Rh (Fm-3m), randomly placed Zr atoms on Rh sites, 5.8 per 100 lattice sites; PBEsol; typical d_NN(Zr–Zr) 3.47 Å; typical d_NN(Zr→Rh) 2.66 Å; typical d_NN(Rh–Rh) 2.64 Å